Simulation summary

According to r²SCAN, a substitutional P impurity at the B site (P_{B}) in AlB2-type chromium diboride in P6/mmm, No. 191 (dopant: P, 6.25%) has a density of electronic states g(E) within roughly 0.4 eV on either side of the Fermi level of 0.332 states/eV per atom, a DOS spin polarization near EF of 52.10 %, a M_tot per cell of 17.81 μ_B and a largest single-site spin moment (m_max) of 2.249 μ_B. According to HSE, Ni substituting for Rh in CsCl-type RhIn in Pm-3m (6.25% Ni) has a density of electronic states g(E) within roughly 0.4 eV on either side of the Fermi level of 0.402 states/eV per atom. According to WC, a substitutional Sn impurity at the Bi site (Sn_{Bi}) in intermetallic Mg2InBi in P4/mmm, No. 123 (sublattice concentration 1/8) has a density of electronic states g(E) within roughly 0.4 eV on either side of the Fermi level of 0.382 states/eV per atom. According to HSEsol, the magnesium rhodium boride MgRh3B in C2, No. 5 has a density of electronic states g(E) within roughly 0.4 eV on either side of the Fermi level of 0.490 states/eV per atom. According to r2SCAN+SOC, intermetallic La3Cu2Al3 in P21/m, No. 11 has a density of electronic states g(E) within roughly 0.4 eV on either side of the Fermi level of 0.680 states/eV per atom. At the HSEsol level, a substitutional Hf impurity at the Nb site (Hf_{Nb}) in intermetallic Nb2Zn3Ga in R-3m, No. 166 (sublattice concentration 1/8) shows a density of electronic states g(E) within roughly 0.4 eV on either side of the Fermi level of 0.345 states/eV per atom. According to HSE, a substitutional Li impurity at the Ni site (Li_{Ni}) in calcium nickel silver carbide Ca2NiAgC in P4/mmm, No. 123 (dopant: Li, 25%) has a density of electronic states g(E) within roughly 0.4 eV on either side of the Fermi level of 0.318 states/eV per atom. At the optB86b-vdW level, the scandium vanadium boride ScV3B8 in P6/mmm, No. 191 shows a density of electronic states g(E) within roughly 0.4 eV on either side of the Fermi level of 0.313 states/eV per atom. At the BEEF-vdW level, intermetallic TiMoAuAl in Pmmm, No. 47 shows a density of electronic states g(E) within roughly 0.4 eV on either side of the Fermi level of 0.644 states/eV per atom. At the OFR2 level, a substitutional S impurity at the N site (S_{N}) (site 1 of 2) in yttrium titanium nitride Y5TiN6 in C2/m, No. 12 (sublattice concentration 1/18) shows a density of electronic states g(E) within roughly 0.4 eV on either side of the Fermi level of 0.211 states/eV per atom. At the GGA-PBEsol level, the barium platinum nitride BaPtN in P42/mmc, No. 131 shows a density of electronic states g(E) within roughly 0.4 eV on either side of the Fermi level of 0.290 states/eV per atom. At the r²SCAN level, a substitutional F impurity at the N site (F_{N}) (site 1 of 3) in VHf6CN6 in I4/mmm, No. 139 (dopant: F, 8.33%) shows a density of electronic states g(E) within roughly 0.4 eV on either side of the Fermi level of 0.359 states/eV per atom. At the HSE level, a neutral Zr vacancy (V_{Zr}) (site 3 of 3) in zirconium sulfide Zr2S3 in P-31c, No. 163 (cell size N_atoms = 40) shows a density of electronic states g(E) within roughly 0.4 eV on either side of the Fermi level of 0.293 states/eV per atom. At the r2SCAN+rVV10 level, V12MoWMn2 in I4/mmm shows a density of electronic states g(E) within roughly 0.4 eV on either side of the Fermi level of 1.179 states/eV per atom and an excess enthalpy over a mechanical mixture of P4/mmm V6MoMn and P4/mmm V6WMn of -0.303 meV per atom. According to MS0, a substitutional Mn impurity at the Fe site (Mn_{Fe}) in europium iron antimonide EuFe4Sb12 in Im-3, No. 204 (sublattice concentration 1/8) (remark: not the ground state; doubtful) has a density of electronic states g(E) within roughly 0.4 eV on either side of the Fermi level of 0.397 states/eV per atom, a DOS spin polarization near EF of 87.32 %, a M_tot per cell of 9 μ_B and a largest single-site spin moment (m_max) of 6.614 μ_B. At the r2SCAN+SOC level, intermetallic Pd6Pt2Zn3Cd in I4mm, No. 107 shows a density of electronic states g(E) within roughly 0.4 eV on either side of the Fermi level of 0.567 states/eV per atom.